DFT results

Compound, Case, Theory, Remark, Result
Si-I, "Ga substitutional next to Cu at an interstitial site, charge 0, atom: Si with 3 Si at 2.35 to 2.37 Å, 1 Ga at 2.44 Å and 1 Cu at 2.69 Å, 2.4 Å from the defect", r2SCAN ΔSCF, such values missed their lab check; one k-point can split like atoms by about 0.3 eV; the frozen core may make Si's shifts 10 to 20% too large, core-level Si 2p binding-energy shift (relative to the perfect crystal) -0.23 eV; initial-state part of the Si 2p shift (relative to the perfect crystal) -0.16 eV; final-state (screening) part of the Si 2p shift (relative to the perfect crystal) -0.07 eV
model 2 of the SiO2/Si(001) interface, Si atom (bonded to 3 O at 1.62 to 1.64 Å and 1 Si at 2.43 Å; 1.3 Å from the defect's centre; 2.9 Å into the amorphous SiO2 from the interface) at an O vacancy (charge 0; 3.9 Å into the amorphous SiO2 from the interface) in a stack, PBEsol ΔSCF on HSE06 geometries, atoms' shifts narrowly missed their lab check; one small model of the interface; the frozen core made Si's shifts 12% too large in test molecules, core-level Si 2p binding-energy shift (relative to the same atom without the defect) -0.45 eV; initial-state part of the Si 2p shift (relative to the same atom without the defect) -0.01 eV; final-state (screening) part of the Si 2p shift (relative to the same atom without the defect) -0.44 eV
model 2 of SiO2 on polar 4H-SiC surfaces, Si atom (bonded to 3 C at 1.98 to 2.00 Å; 0.0 Å from the defect's centre; 0.5 Å into the 4H-SiC from the interface at the Si face (0001) of 4H-SiC) at a Si dangling bond (backed by three C) (charge -1; 0.5 Å into the 4H-SiC from the interface at the Si face (0001) of 4H-SiC) in a stack, HSE06 ΔSCF, atoms' shifts narrowly missed their lab check; one small model of the interface; the frozen core made Si's shifts 12% too large in test molecules, core-level Si 2p binding-energy shift (relative to the same atom without the defect) -2.02 eV